Simulation summary

At the r²SCAN+rVV10 level, 3R-WSe2 in R3m shows a W 5d orbital occupancy per atom of 5.0, an occupied W 5d band center relative to the valence band maximum of -3.23 eV, a Se 4p orbital occupancy per atom of 4.2 and an occupied Se 4p band center relative to the valence band maximum of -3.79 eV.
According to r²SCAN, ScZn4Ga2 in Cmmm has an unscreened intraband plasma energy of 5.84 eV, a minimum Drude plasma frequency over polarization directions of 5.70 eV, a lowest plasmon frequency of 13.59 eV, a LSPR quality factor −ε′/ε″ (λ = 633 nm) of 0.01, an αs (opaque sample) of 35 % and a daylight transmittance of a 10 nm film of 14 %.
At the r²SCAN level, Ni3Pt4Ga in I4/mmm shows a crystal density of 15.9 g cm⁻³.
According to r²SCAN+rVV10, CdTl2Br3F in Immm has a splitting of the top two valence bands of 0.20 eV.
According to r²SCAN, the Ti-Ir-Pd compound Ti5Ir4Pd in P4/mmm has a nearest-neighbour bond length d(Ti–Ir) of 2.66 angstrom and a nearest-neighbour bond length d(Ti–Pd) of 2.80 angstrom.
According to r²SCAN+rVV10, PbRb2P2S6 in R-3m has an electron effective mass m* of 0.17 m₀.
At the r²SCAN level, Fe2CaSiC in Cmcm shows a nearest-neighbour bond length d(Fe–C) of 1.79 angstrom, a nearest-neighbour bond length d(Fe–Si) of 2.39 angstrom and a nearest-neighbour bond length d(Ca–C) of 2.58 angstrom.
At the r²SCAN level, the Ba-Sr-Pd-Sn compound BaSrPd4Sn2 in P-6m2 shows a Sn 5p orbital occupancy per atom of 3.1 and a centroid of the occupied Sn 5p PDOS (EF = 0) of -2.73 eV.
According to r²SCAN, Ca2PdAg6 in C2/m has a g(EF) of 0.33 per eV per atom.
According to r²SCAN, La2Ni3RuSb4 (lanthanum nickel ruthenium antimonide) in P-4m2 has a saturation magnetisation μ_0M_s of 0.059 T and a Fermi-level spin polarization of 6 %.
According to r²SCAN, Sr2Cu3O4Cl2 in I4/mmm has a me* in the ab plane of 0.71 m₀.
According to r²SCAN+rVV10, SbH2Cl6 in C2/c has a total magnetic moment per atom of 0.0 μ_B/atom.